According to DFT-PBEsol, Sn (tin) (No. 206) has a density of states within about 0.2 eV of the Fermi level of 0.353 states/eV per atom and an energy relative to the diamond structure of 61.09 meV/atom.
At the DFT-PBEsol level, AuSn2 (No. 225) shows a density of states within about 0.2 eV of the Fermi level of 0.531 states/eV per atom, a mean Fermi velocity of 9.654 10⁵ m/s, a Drude plasma energy (mean over directions) of 7.771 eV and a resistivity times mean free path, ρλ (mean over directions) of 8.651 10⁻¹⁶ Ω m².
At the DFT (LDA) level, CrTiCN (No. 8) shows a density of states within about 0.4 eV of the Fermi level of 0.550 states/eV per atom and a largest spin moment on one atom of 1.399 μB.
At the DFT-PBE level, HfNbCN (No. 156) shows a volume of 11.6 Å³ per atom.
According to MACE-MPA-0 (machine-learned potential), TiNbO4 (No. 65) has a volume of 11.5 Å³ per atom.
At the PBE+U level, NaMn3F7 (No. 74) shows a formation energy of -2.92 eV per atom.
At the DFT-r2SCAN level, InGa3As2Sb2 (No. 160) (remark: doubtful) shows a density of states within about 0.2 eV of the Fermi level of 0.024 states/eV per atom.
At the PBE0 level, Ge3Si (No. 186) shows a calculated band gap of 1.52 eV.
At the DFT-PBE level, BiGaO3 (No. 12) shows an electron effective mass of 0.55 electron masses.
At the rev-vdW-DF2 level, Mo3VS2Te6 (No. 25) (remark: doubtful) shows a density of states within about 0.4 eV of the Fermi level of 0.339 states/eV per atom.
At the DFT-r2SCAN level, TaNbMo4P6 (No. 8) (-1.5% equibiaxial strain in (100)) shows a volume of 14.6 Å³ per atom.
According to MACE-MPA-0 (machine-learned potential), In4HfGeSi2O14 (Cm) has a volume of 13.5 Å³ per atom.
At the DFT-PBE level, a freestanding sheet of Sb2SeTe2 (in-plane strain: -0.5%, biaxial) shows an energy relative to the unstrained cell of 0.405 meV/atom and a mean in-plane stress, positive in tension of -0.401 N/m.
At the DFT-PBE level, Ti3Ir3Ge2Si (No. 143) shows a volume of 15.3 Å³ per atom.
According to DFT (LDA), SrHfPt2 (Amm2) has a formation energy of -0.73 eV per atom.
According to DFT-r2SCAN, Zn2HgS2Se (No. 8) has a bulk modulus of 67 GPa.
At the DFT-HSE06 level, a freestanding sheet of MoSeTe (remark: doubtful) shows an ionization energy of 5.13 eV.
At the rVV10 level, LaVS4 (No. 10) shows a magnetic moment of 0.32 μB per atom.
At the DFT-PBEsol level, NaH2OCl (Cmcm) shows a lattice constant a of 7.944 Å, a lattice constant b of 8.366 Å, a lattice constant c of 8.267 Å, a density of 1.849 g/cm³, a mean distance to the nearest neighbour of 1.490 Å and a shortest distance from O to its first shell of neighbours of 0.995 Å.
At the PBE+D3(BJ) level, TiMoS2Se2 (No. 156) shows a density of 5.326 g/cm³, a mean distance to the nearest neighbour of 2.452 Å, a lattice constant a of 3.286 Å, a lattice constant c of 12.20 Å and a mean distance from the Ti site to its 6 nearest neighbours of 2.472 Å.
At the rigid-ion Morse (force field) level, ZrTi3O8 (No. 8) (+1% equibiaxial strain in (010)) shows an energy relative to the unstrained cell of 2.620 meV/atom and a mean in-plane stress, positive in tension of 3.351 GPa.
At the DFT-PBEsol level, Fe5Mo3 (No. 229) shows a magnetic moment of 1.21 μB per atom.
At the DFT-r2SCAN level, Sr2HfTiO6 (No. 38) (-3% equibiaxial strain in (100)) shows a volume of 12.6 Å³ per atom.
At the DFT-PBE level, TaAl (No. 123) (+2% [001] uniaxial strain, lateral dimensions fixed) (remark: doubtful) shows a density of states within about 0.2 eV of the Fermi level of 0.349 states/eV per atom.
According to r²SCAN+D3(BJ)-ATM, K2Sb2Al2O7 (No. 164) has a lowest optical phonon at the zone centre (negative if imaginary) of 49.00 cm⁻¹, a mean electronic relative permittivity of 3.042, a long-wavelength refractive index (mean over directions) of 1.744 and a birefringence (extraordinary less ordinary index) of -0.107.
At the DFT-PBE level, SnSi7C8 (No. 6) shows a formation energy of -0.08 eV per atom.
At the PBE+U level, PbCaVO4 (I4mm) shows a density of states within about 0.2 eV of the Fermi level of 0.173 states/eV per atom, a spin polarisation near the Fermi level of 92.66 % and a largest spin moment on one atom of 1.152 μB.
At the LAK level, a freestanding sheet of Al8Te2Se5S shows an ionization energy of 5.81 eV.
According to SevenNet-l3i5 (machine-learned potential), delta-TiH2 (Fm-3m) (remark: without LO-TO splitting) has a highest zone-center phonon of 1257 cm⁻¹.
At the DFT-PBE level, Sc3AlN4 (No. 166) shows a calculated band gap of 0.20 eV.
At the CHGNet 0.3.0 (machine-learned potential) level, CuAu-I ordered InGaAs2 (under biaxial strain of +1.6% in the (001) plane, other dimensions fixed) shows a lowest optical phonon at the zone centre (negative if imaginary) of 58.72 cm⁻¹.
According to PBE+D4, Li3Zn (No. 225) has a calculated band gap of 0.00 eV.